Simulation summary

Ga5PAs4 (R3m), (11-20) surface, 4.0 Å film | DFT (PBEsol) | surface energy: 0.6 J/m²
L11 NiCu, (10$\bar{1}$0) slab, 3.6 Å thick film | DFT (PBEsol) | density of states within about 0.2 eV of the Fermi level: 1.468 states/eV per atom
TiSiC$_{2}$ (P3m1), neutral carbon on the silicon site (site 2 of 4), 48-site supercell, all Δμ = 0 relative to the elemental phases | PET-OMat-S (machine-learned potential) | formation energy: 4.2 eV
zinc blende GaAs, (110) slab, 6.0 Å thick film | PBE+SOC | calculated smallest direct gap: 0.899 eV [lab value: bulk GaAs (F-43m): band gap = 1.43 eV (bulk)]
ScNbS2Se2 (P3m1), Cl substituting for Se (next to 3 Sc), 12.5% Cl | DFT-LDA | density of states within about 0.4 eV of the Fermi level: 0.629 states/eV per atom
theta-Al$_{2}$O$_{3}$ (C2/m), (001) slab, 5.5 Å thick film | SevenNet-0 (machine-learned potential) | surface energy: 0.9 J/m² [lab value: Al2O3 (phase not stated): mean surface energy = 0.905 J/m² (polycrystal)]
CdZn$_{2}$S$_{2}$Se (Cm) | revPBE | calculated widest gap near the Fermi level: 1.238 eV | calculated gap between filled and empty levels: 1.238 eV
W$_{2}$Mo$_{2}$S$_{5}$Se$_{3}$ (Cm) | HSE06 hybrid DFT | calculated widest gap near the Fermi level: 1.399 eV | calculated gap between filled and empty levels: 1.399 eV
Y$_{2}$TaNbO$_{8}$ (P1) | MACE-MPA-0 (machine-learned potential) | shear modulus (Hill average): 70.83 GPa | Young's modulus (Hill average): 182.7 GPa | highest zone-centre vibration of the computed cell: 742.7 cm⁻¹ | energy of mixing from YNbO4 and YTaO4 in the P21 structure: -0.133 meV/atom
HfSe$_{2}$ (P6$_{3}$/mmc), nanosheet, number of layers: 1 | PBE+D3(BJ) | electron affinity: 5.5 eV
PtPd$_{2}$NiGe$_{4}$ (Pm), germanium-site arsenic (next to 2 Ni, 3 Pd and 1 Pt), doped with 25% arsenic | vdW-DF | density of states within about 0.4 eV of the Fermi level: 0.383 states/eV per atom
Ge2S3Se (R-3m) | DFT (PBE) | formation energy: -0.3 eV per atom
ZnInAlO4 (R3m), neutral Al vacancy, 49-atom cell, from the pure elements | PET-OMat-S (machine-learned potential) | formation energy: 10.4 eV
Ni2B (I4/mcm) | r2SCAN meta-GGA | density of states within about 0.2 eV of the Fermi level: 0.579 states/eV per atom
O3-NaTiO$_{2}$ (R$\bar{3}$m), titanium-site hafnium, doped with 14.3% hafnium | DFT (PBE) | lattice constant a: 3.028 Å | lattice constant c: 16.69 Å | mean distance from the doped site to its 6 nearest neighbours: 2.098 Å | change in volume per atom: 2.581 %
CdZnSSe (P3m1), neutral Cd vacancy (site 1 of 3), 36-atom cell, from the pure elements | DFT (PBE) | formation energy: 2.8 eV